At the DFT-PBEsol level, a 2D sheet of FeS shows a vacuum work function of 4.9 eV.

At the DFT-PBEsol level, a sheet of Sb2Te3 (space group R-3m) (2 layers) shows a calculated Eg of 0.4 eV. In the lab, bulk Sb2Te3 (R-3m) shows a band gap of 0.3 eV (300 K).

According to DFT-PBEsol, orthorhombic NbTaO5 (space group Pmn21) has a calculated density of 6.066 g/cm3, a mean nearest-neighbor separation of 1.885 Å, a lattice parameter along the a axis of 3.834 Å, a lattice parameter b of 3.901 Å, a unit-cell edge length c of 12.96 Å and a mean Nb–neighbor distance (2 nearest neighbors) of 1.842 Å.

At the DFT-PBEsol level, the (10-10) surface of MnNbC2 (space group P63/mmc) (4.9 Å film) (remark: doubtful) shows a mean nearest-neighbor separation of 1.989 Å, a slab thickness d between the centres of the outermost atoms of 3.510 Å and a shortest interatomic contact of 1.938 Å.

At the DFT-r2SCAN level, the (010) surface of orthorhombic Sr2LiGe3 (space group Pnnm) (5.9-Å-thick slab) shows an electronic density of states near the Fermi level (within about 0.2 eV) of 0.164 states/eV per atom.

At the DFT-PBEsol level, the (11-20) surface of BaGa4Sn (space group P3m1) (7.1 Å film) shows a mean nearest-neighbor separation of 2.795 Å, a slab thickness d between the centres of the outermost atoms of 5.250 Å and a shortest interatomic contact of 2.596 Å.

According to DFT-PBEsol, trigonal Sn3Ge2Si (space group P3m1) has an electronic density of states near the Fermi level (within about 0.2 eV) of 0.152 states/eV per atom, a G_Hill of 27.46 GPa, an E_Hill of 70.18 GPa, an elastic constant C11 of 88.81 GPa, an elastic constant C12 of 33.94 GPa and an elastic constant C13 of 31.19 GPa.

At the DFT-PBEsol level, the Ga_Sn defect in tetragonal SnNiCu2Se4 (space group I-4) (1/4 substitution) shows an electronic density of states near the Fermi level (within about 0.4 eV) of 0.610 states/eV per atom.

According to PET-MAD-S 1.6 (machine-learned potential), tetragonal Mg2CaLi (space group P4/mmm) has a B0 of 24 GPa.

At the DFT-r2SCAN level, tetragonal GaInZnTe4 (space group I-4) shows a ΔEf of -0.5 eV per atom.

According to HSEsol, the (11-20) surface of 2H-AgCoO2 (space group P63/mmc) (4.3 Å film) has a calculated Eg of 1.4 eV.

At the DFT-PBEsol level, a 2D sheet of WNbS4 shows a vacuum work function of 5.9 eV.